- otherwise Cl-covered Si(001)-2×1, reaction SiF4(g) → SiF3* + F* (dissociative adsorption) at the two atoms of one dimer (bare Si and bare Si), 2.36 nm² cell: transition-state theory on rev-vdW-DF2//r²SCAN+rVV10 (remark: r2SCAN+rVV10 missed its lab check on barriers) decadic logarithm of the rate of passage over the barrier (s⁻¹ per empty site) starting from gas at 1 Torr and 400 °C 0.3, decadic logarithm of the rate of passage over the barrier (s⁻¹ per empty site) starting from gas at 1 Torr and 600 °C 0.7, decadic logarithm of the rate of passage over the barrier (s⁻¹ per empty site) starting from gas at 1 Torr and 800 °C 1.0, decadic logarithm of the rate of passage over the barrier (s⁻¹ per empty site) starting from gas at 1 Torr and 1000 °C 1.2, log10 k for the surface reaction of the adsorbed reactant (k in s⁻¹, 400 °C) 8.1, log10 k for the surface reaction of the adsorbed reactant (k in s⁻¹, 600 °C) 8.9